Compound  Space group  Case  Functional  Remark  Result
AsGaInP  Pmm2  +1.2% uniaxial strain along [010]  SevenNet-l3i5+D3(BJ) (machine-learned potential)  -  total energy per atom referenced to zero strain 0.903 meV per atom; uniaxial stress σ (positive in tension) 1.001 GPa
Hf2O8TaW  Cmmm  -  PET-OMat-S (machine-learned potential)  without LO-TO splitting  highest Γ-point phonon frequency 791 cm⁻¹